monoclinic hafnia (P2_1/c, no. 14), Zr_Hf-N_O pair, charge 0, spin 1/2, on the O site with 3 Hf at a mean 2.08 Å, about C1 symmetry, nucleus: Hf with 6 O at 2.04 to 2.23 Å and 1 N at 2.10 Å, 2.1 Å from the atom with the most spin by PBEsol on HSE06 geometries (remark: this charge is never the stable one; the isotropic part lacks core polarization) -> A_iso(¹⁷⁷Hf) -20.5 MHz, ¹⁷⁷Hf dipolar HFC A_dip (A∥ = A_iso + 2A_dip) -0.65 MHz